Within r2SCAN+U, MoS₃O₉ (space group Cc) is found to have a net spin moment of 0.00 μ_B/atom.